Simulation summary

DFT-r2SCAN run on Si2CN4 (Aea2), Zn on Si's site finished: nearest-neighbor Zn-N distance (charge state -1) = 1.93 Å, magnitude of the Zn displacement from its lattice site for defect charge -1 = 0.12 Å, nearest-neighbor Zn-N distance (charge state -2) = 1.94 Å, magnitude of the Zn displacement from its lattice site for defect charge -2 = 0.21 Å